Task: estimate the HSE result for scheelite ZrGeO4.
Answer: theoretical minimum direct band gap 5.96 eV